Calculated properties

H2 interstitial in amorphous In-Ga oxide with a cation ratio of In:Ga = 2:1, mean over sites beside voids, Fermi level at the conduction band minimum, against H2 gas / r2SCAN (remark: a learned potential made the glass; not checked against measurements) / E_form (molecular H2, charge 0) 0.27 eV
pristine monoclinic HfO2(001), etch step CCl4(g) → CCl3 (near the surface, with no covalent bond to it) + Cl (on 2 Hf), where the CCl3 is held as a cation (CCl4 breaking its C-Cl bond), 1.06 nm² cell / RPBE//r²SCAN+rVV10 (remark: not checked against measurements; the product is barely a minimum; the surface is metastable, as it has a lower form) / reverse reaction barrier -0.03 eV
splitting of Al(CH3O)(CH3)* into Al(CH3O)* and CH3* on the Al3Ta(110) surface with aluminum as the outermost layer / r²SCAN+rVV10//rev-vdW-DF2 (remark: the same calculation in rev-vdW-DF2 missed its lab check) / activation barrier relative to the adsorbed reactant 1.09 eV
freestanding ZrO2 membrane with (001) faces and 2 cation layers, derived from the tetragonal P42/nmc polymorph, indexed on a 3.6 × 3.6 × 5.2 Å cell, with 2 H2O taken up on each face per 26 Å² cell / one-shot HSE06 on r²SCAN+rVV10 orbitals and geometries (remark: not checked against measurements) / relative energy of the parent bulk polymorph, referenced to bulk monoclinic P21/c 96.6 meV per cation
amorphous SiCN:H dielectric whose H atomic fraction is 39% (represented by Si36N22C28H54), reaction Si-CH3 + H2 → Si-H + CH4 of one molecule with one Si-CH3 bond, lowest found in a search over such bonds / rev-vdW-DF2 on r²SCAN+rVV10 geometries (remark: the same calculation in r2SCAN+rVV10 missed its lab check on reaction energies; the glass is a bond-switching model) / reaction energy (relative to the gas-phase molecule and pristine glass, by-product in the gas phase, negative if exothermic) -0.63 eV
amorphous InGaZnO4 of low density (5.53 g/cm³), O atom (bonded to 1 In, 1 Ga and 2 Zn; 3.82 Å from the defect) at interstitial H (charge -1; as H on metal; nearest metals In at 1.8 Å, In at 2.0 Å, In at 3.3 Å, Zn at 3.4 Å and Ga at 3.4 Å) / r2SCAN (remark: not checked against measurements; a learned potential made the glass; usually not the lowest form at this charge; without the cell's charged background, about 0.2 eV higher per unit of positive charge; with the core hole its sign may differ) / initial-state chemical shift of the O 1s binding energy from its mean in the defect-free film 0.48 eV / O 1s binding energy shift without final-state effects, relative to the same atom in the absence of the defect -0.15 eV
dissociative electron attachment to gas-phase GeFBr yielding Br⁻ and GeF / ωB97M-V//ωB97X-D3(BJ) (remark: not checked against measurements) / 0 K thermochemical limit for the reaction 0.29 eV
clean Si(111)-2×2 with adatoms, band of the antisymmetric deformation of SiH3 bonded to Si (4 modes per cell) at the reacting site after the step Si2H6(g) → SiH3* + SiH3* (at an adatom and the nearest rest atom (bare Si and bare Si)), 1.5 nm² cell / PBEsol (remark: not checked against measurements; the product may have lower forms; rough, from few k-points) / per-cell infrared absorption intensity summed over x and y in the surface plane 220 km/mol
gas-phase dissociative electron attachment e⁻ + Sn(nBu)Cl3 → Sn(nBu)Cl2⁻ + Cl / PBE0-D3(BJ)//ωB97X-D3(BJ) (remark: not checked against measurements) / 0 K thermochemical limit for the reaction 0.75 eV
interstitial H in amorphous Ga-Zn-O with an Ga/Zn atomic ratio of 5/1, charge -1, with H bonded to Ga at 1.64 Å, Ga at 1.71 Å, and 2.25 Å from the nearest O / r2SCAN (remark: a learned potential made the glass; this method's wavenumbers just missed their lab check) / highest hydrogen mode frequency, harmonic 1924 1/cm / Bader charge of H -0.48 e
(10-10) face of AlN with one F adsorbed on each topmost Al site and one H on each topmost N site, etch step *Al + *NH + HCl(g) + H2O(g) → *Al-Cl + *NH-H + H2O(g) (HCl splitting its H-Cl bond over Al and NH, with H2O as the proton's relay), 0.93 nm² cell / r²SCAN+rVV10 (remark: not checked against measurements; a better way to the gas may need less) / energy required to desorb the volatile reaction product 0.67 eV
β-Ga2O3 in C2/m, N on O's site, charge +2, spin 1/2, on the O site with 3 Ga at a mean 1.91 Å, about C1 symmetry, nucleus: Ga with 3 O at 1.81 to 1.84 Å and 1 N at 1.95 Å, 1.95 Å from the atom with the most spin / HSE06 (remark: the isotropic part lacks core polarization) / isotropic hyperfine parameter a(⁶⁹Ga) -86.3 MHz / axial hyperfine coupling constant b of ⁶⁹Ga (with A∥ = a + 2b) 3.23 MHz
an isolated pair of neutral B and V atoms, lowest electronic state found, relative to the separate atoms / scalar-relativistic Hartree-Fock (remark: not checked against measurements) / interaction energy at a separation of 0.1 Å 8475.7 eV / interaction energy at a separation of 0.125 Å 5954.8 eV / interaction energy at a separation of 0.15 Å 4395.2 eV / interaction energy at a separation of 0.2 Å 2595.3 eV / interaction energy at a separation of 0.25 Å 1628.2 eV / interaction energy at a separation of 0.3 Å 1071.6 eV
gaseous ZnCpCl, name: chloro(cyclopentadienyl)zinc / binary-encounter-Bethe (BEB) theory on Hartree-Fock orbitals with an ωB97M-V threshold (remark: not checked against measurements) / electron collisional ionisation rate coefficient in a Maxwellian plasma with kT_e = 2 eV 5.2e-16 m³/s / electron collisional ionisation rate coefficient in a Maxwellian plasma with kT_e = 3 eV 3.7e-15 m³/s / electron collisional ionisation rate coefficient in a Maxwellian plasma with kT_e = 5 eV 2.2e-14 m³/s / electron collisional ionisation rate coefficient in a Maxwellian plasma with kT_e = 10 eV 1.1e-13 m³/s
NbBr2(a) → NbBr(a) + Br(a) on the Si-terminated (10-12) face of NbSi2 / harmonic transition-state theory on optB88-vdW//rev-vdW-DF2 (remark: the same calculation in rev-vdW-DF2 missed its lab check on barriers) / log10 of the site-normalized backward rate constant in s⁻¹ at unit coverages, 300 °C 9.1
Al2Pt in Fm-3m, bound Cl–vacancy pair, with the vacancy on the Pt site,, Cl next to 8 Al / r2SCAN (remark: rough, from a coarse k-mesh) / V_rel 14.6 Å3